Simulation summary

When the gas-phase reaction Ni(PMe3)2 → Ni(PMe3) + PMe3 is calculated with PBE0-D3(BJ), the d(Ni-P) to the leaving ligand in the reactant is 2.100 Å, the total Wiberg-Mayer bond index to the leaving ligand is 0.58, the relaxed bond force constant k$_{relaxed}$ for the bond that dissociates is 167 N/m, the Bader fragment charge of the leaving ligand before dissociation is 0.09 e and the electronic dissociation energy with fragments kept at their geometries in the reactant is 186 kJ/mol.